Calculated properties

compound	system	functional	remark	initial-state Ga 1s core-level binding energy shift relative to the Ga average in the defect-free film [eV]	Ga 1s BE shift (initial state only, same atom, defective minus pristine) [eV]
amorphous InGaZnO4 of low density (5.53 g/cm³)	Ga atom (bonded to 4 O; 3.95 Å from the defect) at an O vacancy (charge +2; the missing O was bonded to 2 In and 1 Ga; nearest metals In at 2.2 Å, Ga at 2.3 Å, In at 2.4 Å, In at 3.3 Å and Ga at 3.6 Å)	r2SCAN meta-GGA	not checked against measurements; a learned potential made the glass; without the cell's charged background, about 0.2 eV higher per unit of positive charge; with the core hole its sign may differ	-0.31	-0.01